Computed values

With ωB97X-D3(BJ), we obtain for gaseous ReI3 (name: rhenium triiodide) a length of the shortest bond between central Re and ligand I of 2.543 angstrom, a longest Re(center)–I(ligand) distance of 2.553 angstrom, a smallest iodine–rhenium–iodine angle of 98 deg and a largest I–Re–I bond angle of 131 deg.